Calculated properties

Hf(CpH)(NH2)Cl adsorbed on Hf/N-terminated HfN(100) by rev-vdW-DF2 => nearest surface N distance from adsorbate Hf 2.15 Å, shortest Hf_ads–Hf_surf distance 3.13 Å, nearest surface Hf distance from adsorbate C 2.53 Å, nearest surface Hf distance from adsorbate Cl 2.66 Å, nearest surface Hf distance from adsorbate N 2.25 Å, maximum Hf-C bond length within the adsorbate 2.55 Å